According to the study of doping limits (r2SCAN, against HSE06's band edges), RbKNb<sub>2</sub>O<sub>6</sub> (P4mm) has a p-type doping limit relative to the valence band maximum of 1.07 eV and an n-type doping limit below the CBM of -1.22 eV.
According to the study of doping limits (r2SCAN+rVV10, against HSE06's band edges), GeSbSe (C2/m) has a p-type doping limit relative to the valence band maximum of -0.09 eV.
At the the study of doping limits (r2SCAN, against HSE06's band edges) level, delafossite copper indium oxide shows a p-type doping limit relative to the valence band maximum of -0.41 eV and an n-type doping limit below the CBM of -0.23 eV.
According to the study of doping limits (r2SCAN, against HSE06's band edges), ordered Ge<sub>0.2</sub>Si<sub>0.8</sub> (R3m) has a p-type doping limit relative to the valence band maximum of -1.40 eV and an n-type doping limit below the CBM of -1.51 eV.
According to the study of doping limits (r2SCAN+rVV10, against HSE06's band edges), Ga3Mo4Te11 (P321) has a p-type doping limit relative to the valence band maximum of -0.73 eV and an n-type doping limit below the CBM of -0.06 eV.
According to the study of doping limits (r2SCAN+rVV10, against HSE06's band edges), W<sub>2</sub>TeI<sub>2</sub> (Cmcm) has a p-type doping limit relative to the valence band maximum of -1.01 eV and an n-type doping limit below the CBM of 1.01 eV.
At the the study of doping limits (r2SCAN+rVV10, against HSE06's band edges) level, Mg<sub>12</sub>SbTe<sub>10</sub>I (P-42m) shows a p-type doping limit relative to the valence band maximum of 1.28 eV, an n-type doping limit below the CBM of 0.99 eV and a doping limit (lesser of n-type and p-type) of 0.99 eV.
According to the study of doping limits (r2SCAN, against HSE06's band edges), Y<sub>4</sub>MgS<sub>7</sub> (C2/m) has a p-type doping limit relative to the valence band maximum of 1.23 eV and an n-type doping limit below the CBM of -0.74 eV.
At the the study of doping limits (r2SCAN, against HSE06's band edges) level, alpha-PbO2-type germanium(IV) oxide shows a p-type doping limit relative to the valence band maximum of 0.89 eV and an n-type doping limit below the CBM of -1.25 eV.
According to the study of doping limits (r2SCAN+rVV10, against HSE06's band edges), Ac<sub>4</sub>PoTe<sub>5</sub> (Pmc2<sub>1</sub>) has a p-type doping limit relative to the valence band maximum of 0.01 eV and an n-type doping limit below the CBM of -1.47 eV.
According to the study of doping limits (r2SCAN+rVV10, against HSE06's band edges), orthorhombic gallium sesquiselenide (Imm2) has a p-type doping limit relative to the valence band maximum of -0.47 eV and an n-type doping limit below the CBM of 0.07 eV.
At the the study of doping limits (r2SCAN+rVV10, against HSE06's band edges) level, ordered Mg<sub>0.2</sub>Zn<sub>0.8</sub>Se (I-4m2) shows a p-type doping limit relative to the valence band maximum of -0.26 eV, an n-type doping limit below the CBM of -0.04 eV and a larger of the n-type and p-type doping limits of -0.04 eV.